DFT results

NiSi(010) (clean surface, Pnma indexing, b = shortest axis), surface Ni atom (bonded to 5 Si, and to Cl of the adsorbate; level with the adsorbate-free surface's top heavy atom) beside reacted MoCl5 (split into Cl4Mo (on Ni and Si) and Cl (on Si)), 0.89 nm⁻² coverage / r²SCAN on r²SCAN+rVV10 geometries (remark: the thin slab distorts; the surface is metastable, as it has a lower form; other products may be lower) / Bader charge of Ni (ground state) -0.09 e / Bader charge of Ni (with the core hole, counting its charge) 0.20 e
bare NiAl(110), surface Ni atom (bonded to 6 Al and 4 Ni, and to Cl of the adsorbate; 0.2 Å below the adsorbate-free surface's top heavy atom; one of 2 alike) beside reacted SiMeCl3 (split into CH3Cl2Si (on Ni) and Cl (on Al and Ni)), coverage 1.08 per nm² / r²SCAN on r²SCAN+rVV10 geometries (remark: other products may be lower) / Bader charge of Ni (ground state) -1.42 e / Bader charge of Ni (with the core hole, counting its charge) -0.64 e